Crystal & Case & Method & Remark & Result \\
\hline
H at an O vacancy site in amorphous In Hf oxide with In and Hf in the atomic ratio 5:1 & mean over sites & HSE06 (relaxed in HSE06) & a learned potential made the glass; not checked against measurements; leaves out levels buried in the valence band, so may be too shallow; some of its traps are shallow in r2SCAN, and may ionise in a larger cell & EKS − E_CBM for the filled defect level, q = -1 -0.85 eV \\
H_O (one H on an O site) in amorphous SnO2 & mean over 8 sites with 3 Sn around the site & HSE06 & a learned potential made the glass; not checked against measurements; leaves out levels buried in the valence band; some of its traps are shallow in r2SCAN, and may ionise in a larger cell & EKS − E_CBM for the filled defect level, q = -1 -0.65 eV \\
one H atom captured in an O vacancy in a-AlSnZnO_x (Al:Sn:Zn = 1:2:4) & mean over sites & HSE06 (relaxed in HSE06) & a learned potential made the glass; not checked against measurements; leaves out levels buried in the valence band, so may be too shallow; some of its traps are shallow in r2SCAN, and may ionise in a larger cell & EKS − E_CBM for the filled defect level, q = -1 -1.09 eV \\
vacant O site in amorphous In–Si oxide (In:Si = 14:1) & mean over sites & DD-PBE0 & a learned potential made the glass; leaves out levels buried in the valence band, so may be too shallow; some of its traps are shallow in r2SCAN, and may ionise in a larger cell & EKS − E_CBM for the filled defect level, q = 0 -1.46 eV \\